[r2SCAN+rVV10] clean monoclinic HfO2(-111) surface, surface Hf atom (bonded to 6 O and H; 0.9 Å below the adsorbate-free surface's top heavy atom; one of 2 alike) beside intact adsorbed trisilylamine, adsorbed at a surface density of 0.76 × 10¹⁴ per cm² (remark: at best metastable, as a reacted form is lower): Hf-O bond length (min) = 2.03 angstrom, longest Hf–O bond length = 2.27 angstrom, bonded Hf–H distance = 2.12 angstrom